Simulation summary

Within PBEsol+SOC, Ti2PtAl3 [R-3m] is found to have a density of electronic states g(E) within roughly 0.2 eV on either side of the Fermi level of 0.939 states/eV per atom.
Within rVV10, Nb2Te [#129] is found to have a density of electronic states g(E) within roughly 0.2 eV on either side of the Fermi level of 0.814 states/eV per atom.